triclinic AlGa₂InSb₃As (P1) was studied in PBEsol, where its vL (polycrystal) equals 4.191 km s⁻¹, its polycrystalline shear wave velocity equals 2.363 km s⁻¹ and its ΘD (elastic) equals 256.4 K. Within r2SCAN+rVV10, trigonal TiMg₂O₄ (P-3m1) is found to have a formation energy from the elements of -3.09 eV per atom. Experiment gives TiMg2O4 (Fd-3m) a formation enthalpy of -2164 kJ/mol (298 K). cubic Al₂Ni (Fm-3m) was studied in LDA, where its softest optical mode frequency at q = 0 (negative if unstable) equals 282.9 1/cm. Within PBEsol, tetragonal Cd₂SSe (P-4m2) (remark: without LO-TO splitting) is found to have a highest-frequency Γ mode without LO–TO splitting of 275 1/cm. Within rVV10, tetragonal NOClF₄ (I4cm) (under 1.5 GPa pressure) is found to have a V/N of 13.5 A^3/atom. Within PBEsol+SOC, orthorhombic NiPtMo₂ (Cmmm) is found to have a calculated energy band gap of 0.00 eV. orthorhombic Zn₄Te₃Se (Amm2) was studied in RS-DDH, where its calculated min. direct gap equals 1.862 eV. cubic AlRh₇ (Fm-3m) was studied in optB86b-vdW, where its Poisson's ratio νH in the Hill approximation equals 0.266, its vL (polycrystal) equals 6.309 km s⁻¹, its polycrystalline shear wave velocity equals 3.564 km s⁻¹ and its ΘD (elastic) equals 493.2 K. rhombohedral SrAg₄As₂ (R-3m) was studied in PET-OMat-S (machine-learned potential), where its V/N equals 21.4 A^3/atom. Within LDA, HfZrMoTe6 (P3m1) is found to have a formation energy from the elements of -0.57 eV per atom. triclinic Ca₄AsP₁₁ (P1) (biaxially strained by -1% in the (100) plane) was studied in GW (G₀W₀@PBE), where its calculated energy band gap equals 1.77 eV. hexagonal VTiP (P-62m) was studied in LDA, where its average DOS within approximately ±0.2 eV of the Fermi level equals 1.253 states/eV per atom. tetragonal ZnGa₂In (P4/mmm) (constrained to the InGa₂Sn lattice) was studied in r2SCAN (remark: doubtful), where its mean Fermi speed equals 10.91 10⁵ m/s. SrCaMgAsSb (Cmc21) was studied in PET-OMAD-S (machine-learned potential), where its V/N equals 28.7 A^3/atom. Ba2NiSbO6 (Fm-3m) was studied in TM (remark: doubtful: the average over energy may be far from the value at the Fermi level itself, and can even change the other way), where its average DOS within approximately ±0.4 eV of the Fermi level equals 0.206 states/eV per atom. Ca6S5Te (C2/m) was studied in HSE06, where its calculated energy band gap equals 2.99 eV.